[r²SCAN+rVV10] surface-hydroxylated m-HfO₂(001) (7.6 OH_br/nm²), Cl atom (in Cl3Hf; bonded to Hf; one of 2 alike) of the adsorbed product of the step O-H* + HfCl4 → O-HfCl3* + HCl, at a coverage of 0.95/nm² (remark: the product may have lower forms): bond length Cl-Hf = 2.38 Å, height above the adsorbate-free surface's top heavy atom = 2.8 Å
[r²SCAN+rVV10] α-cristobalite SiO₂(101) surface with 4.9 single silanol groups per nm², Cl atom (in BCl3HHfO2; bonded to Hf; one of 3 alike) of the adsorbed product of the step B-O-H* + HfCl4 → B-O-HfCl3* + HCl (earlier: BCl3 binds at O-H and loses Cl as HCl, then H2O replaces the grafted group's Cl with OH, releasing HCl (twice)), at a coverage of 0.61/nm² (remark: the product may have lower forms): bond length Cl-Hf = 2.32 Å, height above the adsorbate-free surface's top heavy atom = 4.3 Å